{"compound": "Rb3VTe2S2", "space_group": "Fmm2", "method": "r2SCAN+rVV10", "m*_DOS (electrons) [m0]": 1.4, "300 K effective density of conduction-band states NC [per cm³]": 4e+19, "gap to the next-higher conduction band [eV]": 0.15, "mh* [m0]": 1.1, "effective hole mass for density of states calculations [m0]": 1.6, "300 K effective density of valence-band states NV [per cm³]": 5.1e+19}
{"compound": "C7H5Cl2NO", "space_group": "P-1", "method": "r2SCAN+rVV10", "formation energy [eV per atom]": -0.07}
{"compound": "B₂K₂La₂O₇", "space_group": "P2₁/c", "method": "r2SCAN meta-GGA", "per-atom electron population of the occupied K(3p) states": 6.0, "centre of gravity of the occupied K 3p states with respect to the top of the valence band [eV]": -12.16, "per-atom electron population of the occupied La(5d) states": 1.1, "centre of gravity of the occupied La 5d states with respect to the top of the valence band [eV]": -2.43, "per-atom electron population of the occupied La(4f) states": 0.2, "centre of gravity of the occupied La 4f states with respect to the top of the valence band [eV]": -1.37}
{"compound": "Ra2OBrF", "space_group": "P3m1", "method": "r2SCAN+rVV10", "E_hull [meV atom⁻¹]": 23, "cohesive energy [eV per atom]": 4.77, "ρ [g/cm3]": 6.62, "formation energy with SOC [eV per atom]": -3.060}